We ran r²SCAN on rhombohedral LiCaCeIr3 [R3m] and found that its density ρ is 12.11 g/cm^3, its energy above the lowest-energy combination of other phases is 60 meV/atom, its cohesive energy is 5.37 eV atom⁻¹ and its Fermi-level density of states is 0.68 per eV per atom.

We ran r²SCAN+rVV10 on BaAuSF [P4/nmm] and found that its density ρ is 7.82 g/cm^3, its energy above the lowest-energy combination of other phases is 174 meV/atom and its cohesive energy is 4.62 eV atom⁻¹.